Calculated properties

## 4H-SiC, (S_C + Ti_Si) complex, 4H polytype, charge 0, spin 1, on the quasi-cubic site of C and the quasi-cubic site of Si, about C3v symmetry, nucleus: S with 3 Si at 2.16 to 2.17 Å and 1 Ti at 2.31 Å, part of the defect, 2.31 Å from the atom with the most spin
r2SCAN on HSE06 geometries results
quadrupole coupling eQVzz/h of ³³S: 9.41 MHz
net spin on the atom (in its Voronoi cell): 0.118 electrons